Simulation summary

r2SCAN gives Sn diffusion along the coincidence interface of Cu(111) with β-Si3N4(0001) (matched at 9:1 surface cells, rotated by 0°, Si3N4 strained by -0.3% and -0.3%) (remark: this method missed its lab check; an idealized interface; may depend on the cell's width) a minimum activation energy over directions, referenced to bulk diffusion of -0.02 eV and an activation enthalpy of s·δ·D_gb relative to volume diffusion, lowest-energy direction of -0.45 eV.